Crystal, Space group, Case, measured, Functional, Result
WRuGe2, Fm-3m, -, -, PBEsol, bulk modulus 224 GPa
HfZrTi4N6, P3m1, "C-on-N substitution (site 2 of 6), 1 in 24", -, HSE06, DOS near EF (about ±0.4 eV) 0.305 states/eV per atom
Ga3Al2N2P3, I-4m2, "neutral Ga-on-Al antisite, 50-atom cell", -, HSE06, calculated width of the largest electronic gap close to EF 0.722 eV; calculated occupied-unoccupied gap 0.722 eV
Nb3Mo3CuAl, R3, -, -, r²SCAN+SOC, DOS near EF (about ±0.4 eV) 1.031 states/eV per atom
(001)-oriented ZnAs2 surface, P4_32_12, 4.8 Å film, bulk ZnAs2 (P21/c): band gap = 0.9 eV (298 K), GLLB-SC, calculated band gap 2.30 eV
HgZnS2, P-4m2, "P-on-S substitution, 1 in 16", -, PBEsol, substitution energy 1.73 eV
Y3ScAg2, P4/mmm, -, -, PBEsol, lowest Γ-point phonon frequency excluding acoustic modes (imaginary reported as negative) 64.08 cm^-1
Sr3SiO5, P4/ncc, "Ir-on-Sr substitution (6-fold site), 1 in 12", -, LDA, total spin magnetic moment of the cell 0.999 Bohr magnetons; highest spin moment of any atom 0.667 Bohr magnetons